Compound & Symmetry & System & Functional & Remark & Result \\
\hline
MgLuNS & No. 123 & lattice fixed to that of MgScNS & r2SCANh & - & calculated E$_g$ (direct) 1.797 eV \\
Si$_7$C & No. 115 & +1% biaxial strain parallel to (001), zero out-of-plane strain & CHGNet 0.3.0 (machine-learned potential) & doubtful: it relaxed to a cell whose proportions differ from the given one's by over 8% & strain energy per atom 1.720 meV atom⁻¹; direction-averaged in-plane stress σ$_{ip}$ (positive for tension) 1.562 GPa \\